First-principles data

aqueous cleavage of the Si-O bond of SiF2-O in the ring SiF2O(SiH2O)4 (a cluster model of SiO2) by F⁻, extra explicit waters: 3, etchant: 1 M, mechanism: associative, path: alternative to the lowest found / r2SCAN-D4/SMD//B3LYP-D4 (remark: this method missed its lab check) / Gibbs energy of activation at 25 °C taken as the largest increase from the reactants or any preceding minimum 37.7 kJ mol⁻¹
hydroxylated cubic bixbyite Y$_2$O$_3$(111) (3.1 bridging OH/nm²), Cl atom (in Cl3Hf; bonded to Hf, and to Y of the surface; accepting an H bond from O) of the adsorbed product of the step O-H* + HfCl4 → O-HfCl3* + HCl, adsorbed at an areal density of 0.52/nm² / HSE06 ΔSCF on r2SCAN+rVV10 geometries (remark: its lab check passed, but had no case like this; the product may have lower forms) / Cl 2p3/2 binding energy (referenced to the vacuum level of the adsorbate-free surface, calibrated to one measured line) 202.15 eV
S substituting for Mo at the coincidence interface of tetragonal MoSi2(110) with N-terminated wurtzite AlN(000-1), 1 solute per 0.71 nm², 4:9 surface unit cell match, twist angle 0.1°, AlN strain -2.8% and -3.1% / RPBE (remark: not checked against measurements; an idealized interface, with no sites tried inside the AlN; the solute relaxes over 1 Å off that site) / solute binding energy at the most stable site relative to a substitutional site in bulk MoSi$_2$, negative if bound -3.49 eV
amorphous Si$_4$O$_5$N$_2$ network, one triplet O2 molecule, lowest-energy interstitial site of one cell, centre 3.04 Å from the nearest pristine host atom, shortest nonbonded contact O···O 3.00 Å, static configuration / r2SCAN+rVV10 (remark: a learned potential made the glass; the search can miss sites where the gas takes an electron or reacts) / net Bader charge on the molecule -0.01 e / molecular spin population as a fraction of that of the isolated molecule 0.99 / separation of the bonded atoms in the molecule 1.224 Å / maximum atomic displacement of the glass 0.02 Å / ΔE$_{strain}$ of the amorphous host 0.00 eV
*Mo(NH$_3$)Cl$_4$ → *Mo(HCl)(NH$_2$)Cl$_3$ on β-Mo$_2$N(001) (Mo/N termination) / RPBE//rev-vdW-DF2 (remark: this method puts whole depositions too far uphill) / reaction energy with each species adsorbed separately 1.18 eV
HCl-induced splitting of TaO(OH)$_2$-OTaO(OH)$_2$ (Ta$_2$O$_5$ model cluster) at its Ta–O bond under aqueous conditions, with 3 extra waters treated explicitly, 1 mol L⁻¹ preassembled etchant, metal first coordinates the incoming group / ωB97M-V/SMD//B3LYP-D4 (remark: this method missed its lab check; no saddle was found, so a constrained structure stands in for it; includes the metal's uptake of water; the metal may hold too few waters; forms with a further bridge, which can be much lower, were left out) / TS2 electronic energy (Ta-O bond breaks, vs. free reactants) -115.5 kJ mol⁻¹
gas-phase reaction Zr(OMe)4(CO) → Zr(OMe)4 + CO / CCSD(T)//PBE0-D3(BJ) (remark: not checked against measurements) / bond strength as the dissociation enthalpy at T = 298 K 6.3 kJ mol⁻¹
NiAl [Pm-3m], free-standing 1.07 nm thick (111) film, 13 atomic layers, both faces Al-terminated, with 7.1 H atoms/nm² adsorbed in an ordered layer on the top face, 300 K, current along [10-1] / PBEsol on rescaled r2SCAN geometries (remark: not checked against measurements) / ballistic conductance divided by width (G$_b$/W) 10.6 G₀/nm / specific ballistic conductance G$_b$/A 0.766 ×10¹⁵ S/m² / Sharvin conductance per unit area relative to the bulk value 0.743 / bulk-normalized conductivity (CRTA, same τ as bulk) 0.551 / G$_{bal}$/G$_{bal}$,clean along the same crystal direction 1.12
CNH* → NH* + C* on Ni/Si-terminated NiSi(111) / r2SCAN+rVV10//rev-vdW-DF2 (remark: not checked against measurements; the surface itself rearranges) / reaction energy with each species adsorbed separately -0.62 eV
gaseous AsF4, name: arsenic tetrafluoride / binary-encounter-Bethe (BEB) theory on Hartree-Fock orbitals with an ωB97M-V threshold (remark: not checked against measurements) / total electron impact ionisation cross-section at 12 eV 0.0100 Å² / total electron impact ionisation cross-section at 15 eV 0.108 Å² / total electron impact ionisation cross-section at 20 eV 0.438 Å² / total electron impact ionisation cross-section at 30 eV 2.30 Å² / total electron impact ionisation cross-section at 50 eV 4.57 Å² / total electron impact ionisation cross-section at 70 eV 5.62 Å²
pair of neutral I and Hg atoms in vacuum, different orbitals for different spins, lowest state found / scalar-relativistic r2SCAN / N↑ − N↓ at 1.6 Å separation 1 / N↑ − N↓ at 1.8 Å separation 1 / N↑ − N↓ at 2 Å separation 1 / N↑ − N↓ at 2.2 Å separation 1 / N↑ − N↓ at 2.4 Å separation 1 / N↑ − N↓ at 2.6 Å separation 1
atomic O adsorbed on fluorinated bixbyite In2O3(111), with 3.4 bridging F per nm², areal density of adsorbates: 0.56 nm⁻² / ωB97M-V//r2SCAN+rVV10 (remark: not checked against measurements; a bond of the surface opens) / E$_{ad}$ (negative values indicate attraction to the surface) -2.00 eV / E$_{ad}$ referenced to 0.5 O$_2$ 0.67 eV
niobium [Im$\bar{3}$m, No. 229], isolated 1.15 nm thick (111) slab, 12-atomic-layer-thick film / PBEsol on rescaled r2SCAN geometries (remark: functionals differ widely on its moments) / largest local magnetic moment on any atom 0.00 μB
CoSi2, B step (close-packed, with a triangular microfacet) on the (111) surface, fluorite structure, unreconstructed, terrace ending in a whole Si-Co-Si layer, one layer high, from the vicinal (553) surface with terraces 14.1 Å wide, second lowest-energy edge termination in PBEsol at midway chemical potentials, whose least coordinated atom is Si with 4 neighbours, with 1 more Si atom per period than the crystal and its terraces would have / r2SCAN+rVV10 on rescaled PBEsol geometries (remark: rough, as it depends on the slab's thickness; such dipoles came out smaller than the few measured ones) / step dipole moment per repeat unit (positive when it reduces the work function) 0.012 D
amorphous Si$_3$N$_4$ film surface with NH$_2$ and NH site densities of 4.3 and 4.3 nm⁻², respectively, reaction N-H* + Ge2H6 → N-GeH2(GeH3)* + H2, slab cell with a surface area of 1.16 nm² / r2SCAN+rVV10 (remark: its edge-sharing tetrahedra may be unusually reactive; one patch of a glass that a learned potential made; the slab has a lower form) / bond distance of the new Ge-N bond in the final state 1.84 Å
the reaction Co(CH2CHCH2)(CO)3(g) + 2 SiHCl3(g) + 1/2 H2(g) → CoSi(s) + SiCl4(g) + 3/2 C2H4(g) + 3 CO(g) + 2 HCl(g) / ωB97M-V with measured sublimation enthalpies and rev-vdW-DF2's formation energy of the solid (remark: this method missed its lab check) / ΔH(298 K) of reaction 0.52 eV
amorphous Ta$_2$O$_5$ film surface with an areal OH density of 4.7/nm², reaction Ru(EtCp)2 → Ru(EtCp)* + EtCp* (Ru(EtCp)2 = bis(ethylcyclopentadienyl)ruthenium), slab cell with a surface area of 1.27 nm² / ωB97M-V//r2SCAN+rVV10 (remark: r2SCAN+rVV10 missed its lab check on barriers; a lower path may exist; one patch of a glass that a learned potential made; the slab has a lower form) / barrier height measured from the adsorbed state 3.09 eV / ΔE‡ relative to the separated reactants 1.61 eV
gaseous MoCl(OEt)⁻, sextet, anion of: chloro(ethoxo)molybdenum / ωB97X-D3(BJ) / Hirshfeld partial charge on molybdenum 0.07 e / Hirshfeld partial charge on chlorine -0.53 e / Hirshfeld charge on the ethoxy ligand -0.54 e / Hirshfeld spin density on Mo 4.64 / Hirshfeld spin density on Cl 0.15 / Hirshfeld spin population on the ethoxy ligand 0.21
gaseous RuF(NH2), name: amidofluororuthenium / CCSD(T)//ωB97X-D3(BJ) (remark: not checked against measurements) / first vertical ionization energy 8.89 eV / adiabatic ionization potential 8.68 eV / vertical electron affinity 1.57 eV / AEA 1.65 eV / first VDE of the corresponding monoanion 1.76 eV
dissociation of adsorbed C$_2$H$_2$ into CHC* and H* on Al-terminated Al$_3$Ti(110) / harmonic transition-state theory on rev-vdW-DF2 (remark: this method missed its lab check on barriers) / log10(k$_1$/s⁻¹), forward step, T = 200 °C 4.1 / log10(k$_1$/s⁻¹), forward step, T = 300 °C 5.8 / log10(k$_1$/s⁻¹), forward step, T = 400 °C 7.0 / log10 of the reverse reaction rate per site in s⁻¹ at unit coverages and 300 °C 9.6 / base-10 logarithm of the reactive sticking coefficient at 300 °C 0.0
gas-phase reaction In(hfac) → In + hfac, hfac: hexafluoroacetylacetonato / a collision-limit estimate on PBE0-D3(BJ) (remark: not checked against measurements; spin-orbit coupling is treated only roughly) / log10 of an upper bound on the high-pressure rate constant in s⁻¹ at 200 °C -27.5 / log10 of an upper bound on the high-pressure rate constant in s⁻¹ at 300 °C -19.7 / log10 of an upper bound on the high-pressure rate constant in s⁻¹ at 400 °C -14.2
p(2×2) asymmetric-dimer reconstruction of clean Si(100), Cl atom (bonded to Si of the surface) of reacted SiHCl3 (split into Cl2HSi (on Si) and Cl (on Si)), adsorbed at an areal density of 0.85/nm² / PBEsol ΔSCF on r2SCAN+rVV10 geometries (remark: its lab check passed, but had no case like this; other products may be lower) / Cl 2p3/2 binding energy (referenced to the vacuum level of the adsorbate-free surface, calibrated to one measured line) 203.99 eV
monoclinic hafnium oxide [P2$_1$/c, No. 14], hafnium monovacancy, charge -3, spin 1/2, about C1 symmetry, nucleus: O with 2 Hf at 1.91 to 1.95 Å, 2.85 Å from the atom with the most spin / HSE06 (remark: this charge is never the stable one) / integrated p spin density inside the atomic PAW sphere 0.012 electrons
zinc-blende SiGe [F-43m], Sn on Ge's site next to interstitial H, an ordered alloy, charge -1, C3v symmetry, local vibrational mode: the highest of 4, mainly a stretch of Si-H / r2SCAN (remark: the cell may be too small) / mode kinetic energy fraction on the defect H 0.98 / tilt of the defect H atom's oscillation direction away from ⟨111⟩ 0 °
gas-phase reaction SeHPh → SeH + Ph / ωB97M(2)//PBE0-D3(BJ) (remark: not checked against measurements) / bond strength as the dissociation enthalpy at T = 298 K 319.9 kJ mol⁻¹
amorphous SiO2 with 4.1 OH per nm², etch step (*O)3SiF + PF3(g) → (*O)2SiF2 + *OPF2 (PF3 breaking the Si-O back bond), at the Si that starts bonded to F at 1.58, O at 1.60, O at 1.61 and O at 1.63 Å, whose 1.63 Å bond breaks, 1.45 nm² cell / r2SCAN+rVV10 (remark: one patch of a glass that a learned potential made; one site of one small amorphous model; the reference surface relaxed to a lower form; the surface is metastable, as it has a lower form) / HOMO level of the slab before the etch step (E$_{vac}$ = 0) -8.30 eV / lowest unoccupied level of the slab relative to the vacuum level before reaction -2.08 eV / Δμ$_⊥$ per cell (initial surface → TS, outward positive) 0.17 e Å
a free-standing (101) film of 8 cation layers cut from polar orthorhombic (Pca21) Hf0.5Zr0.5O2, polar axis c, Hf and Zr in alternate planes, 1×2 cell, with 1 × (F⁻ added on the positive face and O replaced by F on the negative face) per 74 Å² cell / r2SCAN+rVV10 (remark: not checked against measurements; includes the effect of the field from its faces' net charge) / area-normalized excess energy ΔE/2A (average of both faces, relative to the crystal and free HF and H$_2$O at 0 K) 1.687 J/m^2 / energy measured from bulk monoclinic (P21/c) and reservoirs of free HF and H$_2$O at 0 K 523.2 meV per cation / reaction energy per pair of surface charges added to the bare film, consuming HF and releasing H$_2$O (negative = favorable) -4.775 eV
pre-reactive complex for Al(CH$_3$)$_3$ + SiH(OSiH$_3$)$_3$ → Al(Si(OSiH$_3$)$_3$)(CH$_3$)$_2$ + CH$_4$ (gas phase), singlet; second reactant: a molecular model of a hydride; surface modeled: silica / PW6B95-D3(BJ)//ωB97X-D3(BJ) (remark: not checked against measurements) / relative enthalpy ΔH at 298 K (isolated reactants taken as zero) -60.8 kJ mol⁻¹
first intermediate in the aqueous cleavage of the Si-Si bond of SiH2(OH)-SiH2SiH3 (a cluster model of silicon) by OH⁻, 3 further explicit waters, etchant at 1 mol/L, associative path; at this point: adduct / ωB97M-V/SMD//B3LYP-D4 / bond order (Wiberg) of the Si–Si linkage to the departing fragment 0.90 / IAO partial charge of the central Si 0.92 e / q$_{IAO}$(leaving Si) 0.09 e
complexation equilibrium [Hg(H$_2$O)$_6$]²⁺ + C$_2$H$_2$N$_3$⁻ ⇌ [Hg(C$_2$H$_3$N$_3$)(OH)(H$_2$O)]⁺ + 4 H$_2$O in water, ligand, in any protonation state: 1,2,4-triazole / ωB97M-V/C-PCM//B3LYP-D4 with no outer waters (remark: the same calculation in ωB97M-V/SMD missed its lab check) / log stability constant (log₁₀ K) at 25 °C 22.7
gallium phosphide, sodium-on-gallium substitution / r2SCAN / QTAIM charge of the Na atom with the defect in the 0 charge state 0.79 e / QTAIM charge of the Na atom with the defect in the -2 charge state 0.78 e
an isolated pair of neutral F and Ge atoms, lowest electronic state found, relative to the separate atoms / scalar-relativistic MP2 (remark: not checked against measurements) / interaction potential at an internuclear distance of 1 Å 36.03 eV / interaction potential at an internuclear distance of 1.1 Å 17.78 eV / interaction potential at an internuclear distance of 1.2 Å 7.145 eV / interaction potential at an internuclear distance of 1.3 Å 1.044 eV / interaction potential at an internuclear distance of 1.4 Å -2.374 eV / interaction potential at an internuclear distance of 1.5 Å -4.204 eV